First-principles data

Crystal & Symmetry & Case & Theory & Remark & Result \\
\hline
diamond (carbon) & - & complex formed by a substitutional B impurity and H in an interstitial position, charge 0, atom: B with 1 H at 1.19 Å and 4 C at 1.53 to 1.87 Å, part of the defect & r2SCAN ΔSCF & such values missed their lab check, which had only other elements & core-level B 1s binding-energy shift (relative to B on C's site at charge -1) 2.75 eV; initial-state part of the B 1s shift (relative to B on C's site at charge -1) 2.78 eV; final-state (screening) part of the B 1s shift (relative to B on C's site at charge -1) -0.03 eV \\
non-crystalline SiO2 carrying 4.1 Si-CH3 terminations per nm² of surface & - & C atom (in a molecule with no bond to the surface; bonded to H and 2 C; one of 5 alike) of intact adsorbed benzaldehyde, coverage = 0.69/nm2 & HSE06 ΔSCF on r2SCAN+rVV10 geometries & not checked against measurements; one small patch, and a learned potential made the glass; at best metastable, as a reacted form is lower & core-level C 1s binding-energy shift (relative to C bonded to H and 2 C in gaseous benzaldehyde, 1.38 and 1.40 Å from its heavy neighbours) -0.98 eV \\
3C-silicon carbide & #216 & complex formed by substitutional O on the C site and a C vacancy, in the lowest-lying minimum on its diffusion path & DFT (r2SCAN) & a rival form or path lies close; not checked against measurements & lowest principal value of the elastic dipole (positive if it expands the crystal) (charge +2, Fermi level at the valence band top) -20.5 eV; middle principal value of the elastic dipole (positive if it expands the crystal) (charge +2, Fermi level at the valence band top) -6.8 eV; highest principal value of the elastic dipole (positive if it expands the crystal) (charge +2, Fermi level at the valence band top) 20.8 eV \\
W(110) (clean surface) & - & reaction [C2H3O2]* + WCl5 → Cl* + [C2H3O2]WCl4* at a full inhibitor layer of acetic acid (bound by AcOH → C2H3O2* + ½ H2; 7.4 per nm²), less one molecule per cell,, lateral cell area 1.48 nm², under 10 Pa of gas & transition-state theory on optB88-vdW//r2SCAN+rVV10 & not checked against measurements; a structure isn't fully relaxed; an upper limit; each molecule is taken to wait as the bound ion; from a constrained structure, not a true saddle; the adsorbed precursor is ionized, so this holds only at about one per cell; the final products' energy is unknown; the true top may be higher; with estimated vibrations & log10 of the net rate per site in s⁻¹, ignoring competing reactions (250 °C) -9.7; log10 of the net rate per site in s⁻¹, ignoring competing reactions (400 °C) -7.6; log10 of the net rate per site in s⁻¹, ignoring competing reactions (550 °C) -6.2 \\